Simulation summary

DFT (LDA) predicts that Sr16Hf15TeO48 [P1] (compare: mixture) has a volume in LDA of 13.17 Å³ per atom and a formation energy in LDA of -3.605 eV per atom.
DFT (r2SCAN) gives Ti2TaC2Sb2 [R-3m] a density of 7.62 g/cm³, an energy above competing phases of 4 meV/atom, a cohesive energy of 6.07 eV/atom and a states at Fermi level of 0.49 per eV per atom.
DFT (r2SCAN) gives Ti2NbN4 [P-3m1] a volume of 10 Å³ per atom.
DFT (r2SCAN) gives Y6AgAu2Al3O15 [P-62m] a volume of 14 Å³ per atom.